Calculated properties

compound	system	method	remark	O 1s binding energy shift in the initial-state approximation, relative to the O mean in the pristine film [eV]	initial-state ΔBE(O 1s) vs. the same atom without the defect [eV]
InGaZnO4 with an amorphous structure	O atom (bonded to 1 In, 1 Ga and 1 Zn; 2.83 Å from the defect) at an O vacancy holding one H (charge -1; as H on metal; the missing O was bonded to 2 Ga and 1 Zn; nearest metals Zn at 1.6 Å, Ga at 1.8 Å, Ga at 1.9 Å, Zn at 3.2 Å and In at 3.3 Å)	r2SCAN	not checked against measurements; a learned potential made the glass; it may ionize in a larger cell; metals trap two of the electrons, and in HSE06 such forms are almost never as stable as charge +1; without the cell's charged background, about 0.2 eV higher per unit of positive charge; with the core hole its sign may differ	-0.24	-0.17